1. LiBO2 (I-42d): r2SCAN, of the electrons alone, at long wavelengths birefringence 0.020, refractive index 1.677
2. KSrIrWO6 (F-43m): r2SCAN+U, of the electrons alone, at long wavelengths birefringence 0.000, refractive index 2.701
3. aluminum perrhenate (R3): r2SCANh, of the electrons alone, at long wavelengths birefringence 0.031, refractive index 1.574
4. Na3LiPd2C8 (sodium lithium palladium carbide) (Pm): HSE06, of the electrons alone, at long wavelengths birefringence 0.585, refractive index 2.030
5. BaZn2O3 (barium zinc oxide) (Immm): r2SCAN, of the electrons alone, at long wavelengths birefringence 0.008, refractive index 2.090
6. Pb4La4Ti7O24 (I4/mmm): r2SCANh, of the electrons alone, at long wavelengths birefringence 0.061, refractive index 2.304
7. CdGaAlSiAs4 (P-421m): r2SCANh, of the electrons alone, at long wavelengths birefringence 0.015, refractive index 3.146
8. Rb2NiAs2 (rubidium nickel arsenide) (Cmcm): r2SCAN, of the electrons alone, at long wavelengths birefringence 0.695, refractive index 2.736
9. Cs7Li4TlTa4O16 (Pm): r2SCANh, of the electrons alone, at long wavelengths birefringence 0.022, refractive index 1.698
10. Sm2Zr3O9 (samarium zirconium oxide) (C2): r2SCAN, of the electrons alone, at long wavelengths birefringence 0.041, refractive index 2.132
11. Na3SnCl7 (sodium tin chloride) (Cm): r2SCAN, of the electrons alone, at long wavelengths birefringence 0.012, refractive index 1.568
12. rhombohedral lead metaniobate (R3m): r2SCANh, of the electrons alone, at long wavelengths birefringence 0.002, refractive index 2.279; vs measured: refractive index 2.485 (changbaiite (trigonal), at 589 nm, along c)
13. Ca3Fe7Si6O24 (C2): HSE06, on the structure from r2SCAN+U, of the electrons alone, at long wavelengths birefringence 0.003, refractive index 1.917
14. strontium cyanamide (C2/m): r2SCANh, of the electrons alone, at long wavelengths birefringence 0.290, refractive index 1.732
15. Al2Ti2SnSi2O13 (P312): r2SCAN, of the electrons alone, at long wavelengths birefringence 0.186, refractive index 1.894
16. LaGaAlN3 (Cc): r2SCAN, of the electrons alone, at long wavelengths birefringence 0.088, refractive index 2.440
17. Ra2LuTaO6 (radium lutetium tantalum oxide) (Fm-3m): PBE0, of the electrons alone, at long wavelengths birefringence 0.000, refractive index 2.036
18. SrNb2O4 (strontium niobium oxide) (Pbcm): r2SCANh, of the electrons alone, at long wavelengths birefringence 1.089, refractive index 2.767
19. Zn2I5Cl (Pmma): r2SCANh, of the electrons alone, at long wavelengths birefringence 0.171, refractive index 1.949
20. LiGaTi2O6 (lithium gallium titanium oxide) (R3): r2SCANh, of the electrons alone, at long wavelengths birefringence 0.106, refractive index 2.197
21. LaAgO2 (lanthanum silver oxide) (R-3m): r2SCANh, of the electrons alone, at long wavelengths birefringence 0.059, refractive index 2.056
22. ScGa7N8 (Cm): r2SCANh, of the electrons alone, at long wavelengths birefringence 0.025, refractive index 2.309
23. K2AgAuS2 (potassium silver gold sulfide) (P21/c): r2SCANh, of the electrons alone, at long wavelengths birefringence 0.454, refractive index 1.907
24. Ba2AlSbTe5 (Pnma): r2SCAN, of the electrons alone, at long wavelengths birefringence 0.106, refractive index 2.856
25. NdAsSe (Amm2): r2SCAN, of the electrons alone, at long wavelengths birefringence 0.581, refractive index 3.680
26. BaSr7Ga4Nb4O24 (P-43m): PBE0, of the electrons alone, at long wavelengths birefringence 0.000, refractive index 2.041
27. Cs3Li2ScF8 (cesium lithium scandium fluoride) (P-3m1): r2SCAN, of the electrons alone, at long wavelengths birefringence 0.000, refractive index 1.489
28. LaZrTaO6 (P312): PBE0, of the electrons alone, at long wavelengths birefringence 0.152, refractive index 1.972
29. Y3Ge6N11 (P4bm): r2SCANh, of the electrons alone, at long wavelengths birefringence 0.009, refractive index 2.250
30. GaAlN2 (P3m1): B3LYP, of the electrons alone, at long wavelengths birefringence 0.028, refractive index 2.140
31. LiAl(CN2)2 (I-42d): B3LYP, of the electrons alone, at long wavelengths birefringence 0.456, refractive index 1.658
32. cubic lithium iodide: r2SCAN, of the electrons alone, at long wavelengths birefringence 0.000, refractive index 1.961; vs measured: refractive index 1.96 (298 K, Eu-activated)